Simulation summary

At the HSE06 on r2SCAN geometries level, an In atom (bonded to 4 O and 1 H; to 5 O without the defect; 1.97 Å from the defect) at an O vacancy holding one H (charge +1; as H on metal; the missing O was bonded to 2 In and 1 Ga; nearest metals Ga at 1.7 Å, In at 2.0 Å, In at 2.4 Å, Ga at 3.3 Å and Zn at 3.8 Å) in low-density a-InGaZnO4 model with ρ = 4.75 g·cm⁻³ (remark: such values missed their lab check, which had only other elements; a learned potential made the glass) shows a ¹¹⁵In C_Q of -103 MHz.
According to LAK on r2SCAN geometries, an In atom (bonded to 4 O at 2.01 to 2.12 Å) in amorphous In-Ga-Zn oxide (In:Ga:Zn = 2:1:1) (defect-free, quenched sample 7) (remark: such values missed their lab check, which had only other elements; a learned potential made the glass) has a ¹¹⁵In C_Q of -256 MHz.